1. InGaZnO4 (amorphous, low density, 4.75 g/cm³), O atom (bonded to 1 In, 1 Ga and 1 Zn; 1.98 Å from the defect) at interstitial H (charge +1; as a hydroxyl; nearest metals In at 2.6 Å, In at 2.6 Å, In at 3.0 Å, Ga at 3.0 Å and Zn at 3.3 Å): LAK on r²SCAN geometries (remark: such values missed their lab check; a learned potential made the glass) nuclear quadrupole coupling constant C_Q of ¹⁷O -4.41 MHz
2. In-Zn-O in the amorphous phase (In:Zn at. ratio 1:1), O atom (bonded to 2 In and 1 Zn; 2.50 Å from the defect) at an O vacancy holding one H (charge -1; as H on metal; the missing O was bonded to 4 In; nearest metals In at 1.9 Å, In at 2.1 Å, In at 2.3 Å, In at 2.6 Å and Zn at 3.1 Å): r²SCAN (remark: such values missed their lab check; a learned potential made the glass; it may ionize in a larger cell; metals trap two of the electrons, and in HSE06 such forms are almost never as stable as charge +1) nuclear quadrupole coupling constant C_Q of ¹⁷O 5.07 MHz, quadrupole asymmetry parameter η 0.32
3. amorphous phase of In-Ga-Zn-O with 10:1:1 cation stoichiometry, O atom (bonded to 3 In and 1 Zn at 2.06 to 2.22 Å), melt-quench model no. 4, without defects: LAK on r²SCAN geometries (remark: such values missed their lab check; a learned potential made the glass) nuclear quadrupole coupling constant C_Q of ¹⁷O -2.23 MHz
4. In-Zn-O in the amorphous phase (In:Zn at. ratio 2:1), O atom (bonded to 1 In and 3 Zn; 3.23 Å from the defect) at an O vacancy (charge 0; the missing O was bonded to 2 In and 2 Zn; nearest metals In at 1.7 Å, Zn at 2.2 Å, In at 2.4 Å, Zn at 2.6 Å and Zn at 3.3 Å): LAK on r²SCAN geometries (remark: such values missed their lab check; a learned potential made the glass) nuclear quadrupole coupling constant C_Q of ¹⁷O -1.57 MHz
5. In-Zn-O in the amorphous phase (In:Zn at. ratio 1:5), O atom (bonded to 1 In and 3 Zn; 3.18 Å from the defect) at interstitial H (charge -1; as a hydroxyl; nearest metals Zn at 2.3 Å, Zn at 2.3 Å, In at 2.5 Å, Zn at 2.6 Å and Zn at 2.6 Å): LAK on r²SCAN geometries (remark: such values missed their lab check; a learned potential made the glass; it may ionize in a larger cell; metals trap two of the electrons, and in HSE06 such forms are almost never as stable as charge +1; includes a lasting rearrangement of the glass) nuclear quadrupole coupling constant C_Q of ¹⁷O 2.39 MHz
6. amorphous phase of In-Ga-Zn-O with 2:1:1 cation stoichiometry, O atom (bonded to 2 In and 1 Ga; 1.89 Å from the defect) at an O vacancy (charge +2; the missing O was bonded to 1 In, 1 Ga and 2 Zn; nearest metals Zn at 1.9 Å, Ga at 2.0 Å, In at 2.0 Å, Zn at 2.7 Å and Zn at 3.7 Å): HSE06 on r²SCAN geometries (remark: such values missed their lab check; a learned potential made the glass; includes a lasting rearrangement of the glass) nuclear quadrupole coupling constant C_Q of ¹⁷O 6.14 MHz
7. amorphous phase of In-Ga-Zn-O with 1:3:2 cation stoichiometry, O atom (bonded to 1 In, 2 Ga and 1 Zn; 3.13 Å from the defect) at interstitial H (charge -1; as H on metal; nearest metals Zn at 1.7 Å, Zn at 2.1 Å, Ga at 2.5 Å, In at 3.2 Å and Zn at 3.4 Å): r²SCAN (remark: such values missed their lab check; a learned potential made the glass; usually not the lowest form at this charge) nuclear quadrupole coupling constant C_Q of ¹⁷O -2.86 MHz, quadrupole asymmetry parameter η 0.69
8. In-Ga-O in the amorphous phase (In:Ga at. ratio 1:1), O atom (bonded to 2 In and 1 Ga; 3.32 Å from the defect) at interstitial H (charge -1; as H on metal; nearest metals In at 1.8 Å, Ga at 2.7 Å, In at 2.8 Å, Ga at 2.9 Å and Ga at 3.1 Å): HSE06 on r²SCAN geometries (remark: such values missed their lab check; a learned potential made the glass; usually not the lowest form at this charge) nuclear quadrupole coupling constant C_Q of ¹⁷O 5.82 MHz
9. a-Ga2O3, O atom (bonded to 4 Ga; to 3 Ga without the defect; 3.13 Å from the defect) at an O vacancy holding two H (charge 0; as two H on metals; the missing O was bonded to 3 Ga; nearest metals Ga at 1.8 Å, Ga at 1.8 Å, Ga at 2.5 Å, Ga at 3.1 Å and Ga at 3.5 Å): LAK on r²SCAN geometries (remark: such values missed their lab check; a learned potential made the glass; the sign means little, as η is near 1) nuclear quadrupole coupling constant C_Q of ¹⁷O -2.20 MHz
10. amorphous phase of In-Ga-Zn-O with 1:4:1 cation stoichiometry, O atom (bonded to 2 Ga and 1 Zn at 1.82 to 1.90 Å), melt-quench model no. 2, without defects: r²SCAN (remark: such values missed their lab check; a learned potential made the glass) nuclear quadrupole coupling constant C_Q of ¹⁷O 5.07 MHz, quadrupole asymmetry parameter η 0.71
11. amorphous phase of In-Ga-Zn-O with 1:1:2 cation stoichiometry, O atom (bonded to 1 In and 3 Zn; 3.20 Å from the defect) at interstitial H (charge -1; as a hydroxyl; nearest metals Zn at 2.5 Å, Zn at 2.6 Å, Ga at 2.9 Å, In at 3.4 Å and Ga at 3.5 Å): HSE06 on r²SCAN geometries (remark: such values missed their lab check; a learned potential made the glass; metals trap two of the electrons, and in HSE06 such forms are almost never as stable as charge +1) nuclear quadrupole coupling constant C_Q of ¹⁷O -2.87 MHz
12. amorphous phase of In-Ga-Zn-O with 4:1:1 cation stoichiometry, O atom (bonded to 3 In and 1 Ga; 3.79 Å from the defect) at an O vacancy (charge +2; the missing O was bonded to 2 In and 2 Ga; nearest metals Ga at 2.2 Å, In at 2.3 Å, In at 2.5 Å, Ga at 2.8 Å and Zn at 3.3 Å): LAK on r²SCAN geometries (remark: such values missed their lab check; a learned potential made the glass; includes a lasting rearrangement of the glass) nuclear quadrupole coupling constant C_Q of ¹⁷O -2.13 MHz